formula	system	method	d(B-Ge) of the new bond, product [Å]	d(C-Ge) of the new bond, product [Å]
clean Ge(001)-2×1	reaction B(CH3)3(g) → B(CH3)2* + CH3* (dissociative adsorption; the two halves go to the two atoms of one dimer) at whichever two nearby dimer atoms give the lowest path (bare Ge and bare Ge), 2.56 nm² cell	r²SCAN+rVV10	2.07	1.97